Calculated properties

Pd1 Pt1 Te4 (P21/c, no. 14); LAK (remark: doubtful: it includes the strain energy of another functional's geometry); enthalpy of formation -0.20 eV/atom
O3 Pb1 Sn1 (Amm2, no. 38); GGA-PBE; lowest Γ-point phonon frequency excluding acoustic modes (imaginary reported as negative) -54.81 cm^-1
Bi1 Cu1 Se2 (Pmmn, no. 59); PBE+D3(BJ); calculated bandgap energy 0.00 eV
In1 Sm1 Sr2 (Fm-3m, no. 225); GGA-PBE; mean atomic volume 38.2 A^3/atom